Simulation summary

* a-InGaO (In:Ga = 1:5), O atom (bonded to 1 In and 2 Ga; 3.47 Å from the defect) at an O vacancy holding one H (charge +1; as H on metal; the missing O was bonded to 3 Ga; nearest metals Ga at 2.0 Å, Ga at 2.2 Å, Ga at 2.7 Å, Ga at 3.0 Å and Ga at 3.3 Å): HSE06 on r2SCAN geometries (remark: such values missed their lab check; a learned potential made the glass; includes a lasting rearrangement of the glass) ¹⁷O C_Q 6.07 MHz
* amorphous InGaZnO4, O atom (bonded to 3 In and 1 Zn; 3.17 Å from the defect) at an O vacancy (charge 0; the missing O was bonded to 1 In, 1 Ga and 1 Zn; nearest metals In at 1.6 Å, Ga at 1.7 Å, Zn at 2.2 Å, Zn at 3.0 Å and Ga at 3.6 Å): LAK on r2SCAN geometries (remark: such values missed their lab check; a learned potential made the glass) ¹⁷O C_Q -2.61 MHz
* a-InGaZnO (In:Ga:Zn = 1:2:1), O atom (bonded to 3 Ga at 1.85 to 2.03 Å), defect-free, melt-quenched sample 1: r2SCAN with semicore states (remark: such values missed their lab check; a learned potential made the glass) ¹⁷O C_Q 5.10 MHz
* amorphous In-Ga-Zn oxide (In:Ga:Zn = 2:2:1), O atom (bonded to 1 Ga and 2 Zn at 1.83 to 1.91 Å), defect-free, quenched sample 6: r2SCAN with semicore states (remark: such values missed their lab check; a learned potential made the glass) ¹⁷O C_Q 5.05 MHz
* amorphous In-Ga-Zn oxide (In:Ga:Zn = 5:1:3), O atom (bonded to 2 In and 2 Zn; 3.59 Å from the defect) (the higher in coupling of 2 such) at interstitial H (charge +1; as a hydroxyl; nearest metals Zn at 2.6 Å, In at 2.8 Å, Zn at 2.8 Å, In at 2.9 Å and Ga at 3.0 Å): HSE06 on r2SCAN geometries (remark: such values missed their lab check; a learned potential made the glass; includes a lasting rearrangement of the glass; the sign means little, as η is near 1) ¹⁷O C_Q 2.50 MHz
* a-InGaZnO (In:Ga:Zn = 1:3:6), O atom (bonded to 4 Zn; 3.58 Å from the defect) at interstitial H (charge -1; as a hydroxyl; nearest metals Ga at 2.4 Å, Zn at 2.5 Å, Zn at 2.6 Å, Zn at 2.7 Å and Ga at 2.9 Å): LAK on r2SCAN geometries (remark: such values missed their lab check; a learned potential made the glass; metals trap two of the electrons, and in HSE06 such forms are almost never as stable as charge +1; includes a lasting rearrangement of the glass) ¹⁷O C_Q 0.69 MHz
* a-InGaZnO (In:Ga:Zn = 5:1:6), O atom (bonded to 1 In and 3 Zn; 2.56 Å from the defect) at interstitial H (charge -1; as H on metal; nearest metals In at 1.9 Å, Zn at 1.9 Å, Zn at 3.0 Å, In at 3.1 Å and In at 3.3 Å): HSE06 on r2SCAN geometries (remark: such values missed their lab check; a learned potential made the glass; usually not the lowest form at this charge) ¹⁷O C_Q -1.64 MHz
* a-InGaZnO (In:Ga:Zn = 3:1:2), O atom (of a hydroxyl; neighbours In at 2.20 Å (which has 6 O), In at 2.20 Å (4 O), In at 2.25 Å (6 O); H at 0.999 Å; 1.0 Å from the defect) at an O vacancy holding two H (charge +2; as one H on metal and a hydroxyl; the missing O was bonded to 2 In, 1 Ga and 1 Zn; nearest metals In at 2.0 Å, In at 2.2 Å, Ga at 2.2 Å, Zn at 2.9 Å and Ga at 3.4 Å): LAK on r2SCAN geometries (remark: such values missed their lab check; a learned potential made the glass) ¹⁷O C_Q -4.77 MHz, quadrupolar asymmetry 0.46
* a-InGaZnO (In:Ga:Zn = 3:1:1), O atom (bonded to 3 In at 2.09 to 2.15 Å), defect-free, melt-quenched sample 3: r2SCAN meta-GGA (remark: such values missed their lab check; a learned potential made the glass) ¹⁷O C_Q 3.96 MHz, quadrupolar asymmetry 0.21
* amorphous Ga2O3, O atom (bonded to 3 Ga at 1.82 to 1.92 Å) (the higher in coupling of 2 such), defect-free, quenched sample 2: r2SCAN with semicore states (remark: such values missed their lab check; a learned potential made the glass) ¹⁷O C_Q 5.21 MHz
* amorphous In-Ga-Zn oxide (In:Ga:Zn = 4:1:1), O atom (bonded to 3 In and 1 Ga at 1.92 to 2.35 Å), defect-free, quenched sample 4: LAK on r2SCAN geometries (remark: such values missed their lab check; a learned potential made the glass; the sign means little, as η is near 1) ¹⁷O C_Q 3.12 MHz
* amorphous In-Ga-Zn oxide (In:Ga:Zn = 1:1:4), O atom (bonded to 1 In and 4 Zn; to 4 Zn without the defect; 3.63 Å from the defect) at interstitial H (charge +1; as a hydroxyl; nearest metals In at 2.5 Å, Zn at 2.5 Å, Zn at 2.5 Å, Zn at 2.7 Å and In at 2.8 Å): r2SCAN meta-GGA (remark: such values missed their lab check; a learned potential made the glass; includes a lasting rearrangement of the glass) ¹⁷O C_Q 2.00 MHz, quadrupolar asymmetry 0.50
* a-GaZnO (Ga:Zn = 2:1), O atom (bonded to 2 Ga and 1 Zn; 2.73 Å from the defect) at interstitial H (charge -1; as a hydroxyl; nearest metals Ga at 2.4 Å, Zn at 2.4 Å, Ga at 2.7 Å, Ga at 2.9 Å and Ga at 2.9 Å): LAK on r2SCAN geometries (remark: such values missed their lab check; a learned potential made the glass; metals trap two of the electrons, and in HSE06 such forms are almost never as stable as charge +1; includes a lasting rearrangement of the glass) ¹⁷O C_Q 4.85 MHz
* a-InGaO (In:Ga = 1:2), O atom (bonded to 2 In and 2 Ga at 1.87 to 2.28 Å), defect-free, melt-quenched sample 1: HSE06 on r2SCAN geometries (remark: such values missed their lab check; a learned potential made the glass) ¹⁷O C_Q 2.54 MHz
* a-InGaZnO (In:Ga:Zn = 2:1:1), O atom (bonded to 1 In, 2 Ga and 1 Zn; 3.65 Å from the defect) at interstitial H (charge -1; as a hydroxyl; nearest metals Ga at 2.4 Å, Ga at 2.7 Å, In at 2.7 Å, Ga at 2.8 Å and Ga at 3.1 Å): LAK on r2SCAN geometries (remark: such values missed their lab check; a learned potential made the glass; the structure isn't a minimum in HSE06; it may ionize in a larger cell; metals trap two of the electrons, and in HSE06 such forms are almost never as stable as charge +1) ¹⁷O C_Q -1.89 MHz
* a-InGaZnO (In:Ga:Zn = 3:2:1), O atom (bonded to 3 In and 1 Zn at 2.01 to 2.23 Å), defect-free, melt-quenched sample 2: HSE06 on r2SCAN geometries (remark: such values missed their lab check; a learned potential made the glass) ¹⁷O C_Q 4.13 MHz
* amorphous In-Ga-Zn oxide (In:Ga:Zn = 1:3:2), O atom (neighbours Ga at 1.83 Å (which has 4 O), Zn at 1.92 Å (4 O), Zn at 1.92 Å (4 O); 3.5 Å from the defect) at an O vacancy (charge 0; the missing O was bonded to 2 In and 1 Ga; nearest metals Ga at 1.6 Å, In at 1.7 Å, In at 2.2 Å, Zn at 2.7 Å and Ga at 2.7 Å): LAK on r2SCAN geometries (remark: such values missed their lab check; a learned potential made the glass) ¹⁷O C_Q 4.43 MHz, quadrupolar asymmetry 0.85
* amorphous In-Ga-Zn oxide (In:Ga:Zn = 2:1:3), O atom (bonded to 1 In, 1 Ga and 1 Zn; 3.46 Å from the defect) at interstitial H (charge -1; as H on metal; nearest metals Zn at 1.6 Å, Zn at 1.7 Å, In at 2.9 Å, In at 3.1 Å and Zn at 3.3 Å): r2SCAN meta-GGA (remark: such values missed their lab check; a learned potential made the glass; usually not the lowest form at this charge) ¹⁷O C_Q 4.10 MHz, quadrupolar asymmetry 0.88
* amorphous In-Ga oxide (In:Ga = 1:1), O atom (bonded to 1 In and 2 Ga; 3.02 Å from the defect) at interstitial H (charge -1; as H on metal; nearest metals In at 1.7 Å, In at 2.0 Å, Ga at 3.2 Å, Ga at 3.5 Å and In at 3.5 Å): r2SCAN meta-GGA (remark: such values missed their lab check; a learned potential made the glass; usually not the lowest form at this charge; includes a lasting rearrangement of the glass) ¹⁷O C_Q 6.21 MHz, quadrupolar asymmetry 0.39
* a-InGaZnO (In:Ga:Zn = 4:2:3), O atom (bonded to 3 In; 3.92 Å from the defect) at an O vacancy holding one H (charge +1; as H on metal; the missing O was bonded to 3 In; nearest metals In at 2.0 Å, In at 2.2 Å, In at 2.2 Å, Ga at 3.0 Å and Zn at 3.1 Å): LAK on r2SCAN geometries (remark: such values missed their lab check; a learned potential made the glass) ¹⁷O C_Q 5.71 MHz
* amorphous In-Zn oxide (In:Zn = 1:1), O atom (bonded to 1 In and 3 Zn; 2.56 Å from the defect) at interstitial H (charge +1; as a hydroxyl; nearest metals Zn at 2.4 Å, In at 2.5 Å, Zn at 2.6 Å, In at 2.7 Å and Zn at 2.7 Å): LAK on r2SCAN geometries (remark: such values missed their lab check; a learned potential made the glass; includes a lasting rearrangement of the glass) ¹⁷O C_Q -2.54 MHz
* a-GaZnO (Ga:Zn = 5:1), O atom (bonded to 3 Ga; 3.75 Å from the defect) at interstitial H (charge -1; as a hydroxyl; nearest metals Ga at 2.3 Å, Zn at 2.4 Å, Ga at 2.5 Å, Ga at 2.6 Å and Ga at 2.7 Å): r2SCAN meta-GGA (remark: such values missed their lab check; a learned potential made the glass; metals trap two of the electrons, and in HSE06 such forms are almost never as stable as charge +1; includes a lasting rearrangement of the glass) ¹⁷O C_Q 6.52 MHz, quadrupolar asymmetry 0.36
* a-GaZnO (Ga:Zn = 1:2), O atom (bonded to 2 Ga and 2 Zn at 1.83 to 2.13 Å), defect-free, melt-quenched sample 1: r2SCAN with semicore states (remark: such values missed their lab check; a learned potential made the glass) ¹⁷O C_Q -2.62 MHz
* a-InGaZnO (In:Ga:Zn = 1:1:2), O atom (bonded to 2 Ga and 2 Zn; 2.61 Å from the defect) at interstitial H (charge -1; as H on metal; nearest metals Zn at 1.6 Å, Zn at 1.9 Å, Zn at 2.6 Å, Ga at 2.8 Å and Zn at 3.2 Å): HSE06 on r2SCAN geometries (remark: such values missed their lab check; a learned potential made the glass; usually not the lowest form at this charge) ¹⁷O C_Q 2.94 MHz
* amorphous form of In₂O₃, O atom (bonded to 3 In at 2.02 to 2.17 Å), defect-free, melt-quenched sample 2: HSE06 on r2SCAN geometries (remark: such values missed their lab check; a learned potential made the glass; the sign means little, as η is near 1) ¹⁷O C_Q 4.59 MHz
* a-InGaZnO (In:Ga:Zn = 10:1:1), O atom (bonded to 3 In and 1 Zn at 1.95 to 2.23 Å) (the lower in coupling of 2 such), defect-free, melt-quenched sample 2: HSE06 on r2SCAN geometries (remark: such values missed their lab check; a learned potential made the glass) ¹⁷O C_Q -2.29 MHz
* a-InGaZnO (In:Ga:Zn = 2:1:2), O atom (bonded to 1 In, 1 Ga and 2 Zn; 3.45 Å from the defect) at interstitial H (charge -1; as a hydroxyl; nearest metals Ga at 2.5 Å, Ga at 2.6 Å, Zn at 2.7 Å, Zn at 2.7 Å and Zn at 3.0 Å): LAK on r2SCAN geometries (remark: such values missed their lab check; a learned potential made the glass; it may ionize in a larger cell; metals trap two of the electrons, and in HSE06 such forms are almost never as stable as charge +1; includes a lasting rearrangement of the glass) ¹⁷O C_Q -1.45 MHz